First-principles data

Compound	System	Method	Remark	Result
a-TiO$_{2}$ with an OH site density of 4.1 sites/nm²	reaction aniline → aniline* (which only swaps a proton with the surface), 1.46 nm² of surface per supercell	HSE06-D3(BJ)//r2SCAN+rVV10	not checked against measurements; one patch of a glass that a learned potential made; other bonds change too; the step only swaps a proton, and leaves the molecule whole	reaction energy (from the separated reactants to the adsorbed products) -1.25 eV
scission of surface-bound CHC(O)CHCO into surface-bound OCCHCO and CH on Co(0001)	-	r2SCAN+rVV10//rev-vdW-DF2	the same calculation in rev-vdW-DF2 missed its lab check	activation barrier from the adsorbed reactant 0.34 eV
clean (111) facet of Cu	reaction Ru(chd)(CO)3 → RuC8H7O2* + H* + CO* (in which further bonds part too; Ru(chd)(CO)3 = tricarbonyl(1,3-cyclohexadiene)ruthenium), 0.88 nm² of surface per supercell	r2SCAN+rVV10	-	Bader charge of the reacting Cu atom at the transition state 0.20 e; Bader charge of the reacting C atom at the transition state -0.30 e; Bader charge of the reacting H atom at the transition state -0.13 e
interstitial Zn in amorphous Ta$_{50}$Si$_{20}$N$_{30}$	atom relaxed after insertion at the largest voids, unweighted mean over sites	r²SCAN	not checked against measurements; a learned potential made the glass	solution energy (against bulk Zn) 0.84 eV
a-SiCN:H (39 at.% H, Si$_{36}$N$_{22}$C$_{28}$H$_{54}$)	reaction Si-N + CH3OH → Si-OCH3 + H-N of one molecule with one Si-N bond, site-averaged over 3 representative bonds	r2SCAN on r2SCAN+rVV10 geometries	barely checked against measurements; the glass is a bond-switching model; probably about 0.2 eV too low, to judge by coupled cluster on molecules; at some sites the attacked bond doesn't fully break	transition-state energy (relative to the free gas and the empty glass) 2.21 eV; activation barrier (from the molecule's lowest state beside the bond) 2.44 eV
C substituting for one Si atom in the top layer of Si/Ti-terminated TiSi(210)	axes b < c < a	r2SCAN+rVV10 on rescaled rev-vdW-DF2 geometries	the same calculation in rev-vdW-DF2 missed its lab check on pure metals	substitution energy (C taken from gaseous CH4 minus 2 H2, Si returned to solid Si) 2.65 eV; segregation energy (from the like site 5.0 Å deep, negative if this site is favored) -0.50 eV
indium gallium oxide (amorphous, 3 In per 1 Ga)	O atom (neighbours In at 2.07 Å (which has 5 O), In at 2.09 Å (6 O), In at 2.14 Å (5 O); 3.36 Å from the defect) at an O vacancy (charge +1; the missing O was bonded to 1 In and 2 Ga; nearest metals Ga at 1.7 Å, In at 2.1 Å, Ga at 2.1 Å, Ga at 3.2 Å and In at 3.2 Å)	LAK on r2SCAN geometries	not checked against measurements; a learned potential made the glass; this form is never the stable one in HSE06	isotropic ¹⁷O hyperfine coupling -49.2 MHz; principal ¹⁷O hyperfine value (smallest in size) -39.2 MHz; principal ¹⁷O hyperfine value (middle in size) -39.3 MHz; principal ¹⁷O hyperfine value (largest in size) -69.0 MHz
the aqueous cleavage of the Ge-Ge bond of GeH2(GeH3)-GeH3 (a cluster model of germanium) by HF with H3O⁺	3 further explicit waters, etchant at 1 mol/L, its parts already together, direct path with no adduct	ωB97M-V/C-PCM//B3LYP-D4	this method missed its lab check; the change with temperature is unreliable; ωB97M-V's barriers for Ge and SiGe are far above those from measured etch rates	log10 of the Eyring rate per bond in s⁻¹ (80 °C, 1 mol/L of preassociated etchant) -18.9